DFT results

1. c-silicon, Fe interstitial defect next to a H interstitial defect (Fe(i)–H(i)), charge +1, spin 1, about Cs symmetry, nucleus: Si with 1 H at 1.72 Å, 1 Fe at 2.30 Å and 4 Si at 2.35 to 2.55 Å, 2.3 Å from the atom with the most spin: r2SCAN on HSE06 geometries site spin magnetisation (Voronoi-cell integration) -0.004 electrons